Computed values

## (010) AgAlSSe surface [#9], 4.2 Å thick film
PBE results
nearest-neighbor distance averaged over all atoms: 2.345 angstrom
film thickness measured between the outermost atomic centers: 3.455 angstrom
shortest interatomic distance: 2.231 angstrom

## (110) fluorite-type CoSi2 surface, 5.6 Å thick film
PBEsol results
nearest-neighbor distance averaged over all atoms: 2.276 angstrom
film thickness measured between the outermost atomic centers: 3.763 angstrom
shortest interatomic distance: 2.263 angstrom

## (10-10) Zn6As3BrCl2 surface [#157], 6.2 Å thick film
PBEsol results
nearest-neighbor distance averaged over all atoms: 2.361 angstrom
film thickness measured between the outermost atomic centers: 4.710 angstrom
shortest interatomic distance: 2.304 angstrom

## (010) Pt2GeSi surface [#11], 7.3 Å thick film
PBEsol results
nearest-neighbor distance averaged over all atoms: 2.401 angstrom
film thickness measured between the outermost atomic centers: 5.850 angstrom
shortest interatomic distance: 2.352 angstrom

## CsICl2 [R-3m], (10-10) surface, 3.6 Å film
r²SCAN results
nearest-neighbor distance averaged over all atoms: 2.753 angstrom
film thickness measured between the outermost atomic centers: 6.431 angstrom
shortest interatomic distance: 2.501 angstrom

## (010) AuAl surface [#11], 5.2 Å thick film
PBE results
nearest-neighbor distance averaged over all atoms: 2.560 angstrom
film thickness measured between the outermost atomic centers: 3.328 angstrom
shortest interatomic distance: 2.541 angstrom

## (11-20) Cr2SbTe surface [#187], 4.0 Å thick film
PBEsol results
nearest-neighbor distance averaged over all atoms: 2.662 angstrom
film thickness measured between the outermost atomic centers: 2.833 angstrom
shortest interatomic distance: 2.659 angstrom

## (110) Zr2PtCu surface [#123], 9.4 Å thick film
PBEsol results
nearest-neighbor distance averaged over all atoms: 2.705 angstrom
film thickness measured between the outermost atomic centers: 7.233 angstrom
shortest interatomic distance: 2.685 angstrom

## (100) Mn2FeSn surface [#40], 6.3 Å thick film
PBEsol results
remark: doubtful
nearest-neighbor distance averaged over all atoms: 2.525 angstrom
shortest interatomic distance: 2.412 angstrom

## GeBi2Te4 [R-3m], sheet, 2 layers
rev-vdW-DF2 results
nearest-neighbor distance averaged over all atoms: 3.040 angstrom
geometric thickness (center to center of the outermost atoms): 24.98 angstrom
average interlayer distance d: 13.93 angstrom

## (11-20) Pb2SSe surface [#166], 8.6 Å thick film
PBE results
nearest-neighbor distance averaged over all atoms: 2.789 angstrom
film thickness measured between the outermost atomic centers: 6.482 angstrom
shortest interatomic distance: 2.750 angstrom

## (110) monoclinic Cr3Se4 surface [#12], 10.5 Å thick film
PBE results
nearest-neighbor distance averaged over all atoms: 2.486 angstrom
film thickness measured between the outermost atomic centers: 9.424 angstrom
shortest interatomic distance: 2.428 angstrom

## (11-20) Ga4AlP2As3 surface [#160], 5.9 Å thick film
LDA results
nearest-neighbor distance averaged over all atoms: 2.373 angstrom
film thickness measured between the outermost atomic centers: 4.481 angstrom
shortest interatomic distance: 2.300 angstrom

## (010) CaMgF4 surface [#65], 14.3 Å thick film
PBE results
nearest-neighbor distance averaged over all atoms: 2.072 angstrom
film thickness measured between the outermost atomic centers: 13.37 angstrom
shortest interatomic distance: 1.971 angstrom

## quartz (SiO2) [#154], (0001) face, 7.4 Å thick film
PBE results
nearest-neighbor distance averaged over all atoms: 1.592 angstrom
film thickness measured between the outermost atomic centers: 6.657 angstrom
shortest interatomic distance: 1.523 angstrom

## Bi3SbO4Br4, sheet
r²SCAN results
nearest-neighbor distance averaged over all atoms: 2.553 angstrom
geometric thickness (center to center of the outermost atoms): 5.729 angstrom
a: 5.493 angstrom
average distance from Bi to its 4 nearest neighbors: 2.343 angstrom
average distance from Sb to its 4 nearest neighbors: 2.198 angstrom